an As vacancy near the interface of Al2O3 on As-terminated In0.5Ga0.5As(001), 1.1 Å into the In0.5Ga0.5As from interface 1, the upper As-terminated (001) face of In0.5Ga0.5As against Al2O3 / HISS (remark: one site in one model; a metastable level in HSE06; the same calculation in HSE06 missed its lab check) / (+3/+2) charge transition level above the VBM of In0.5Ga0.5As 0.67 eV / (+2/+1) charge transition level above the VBM of In0.5Ga0.5As 0.11 eV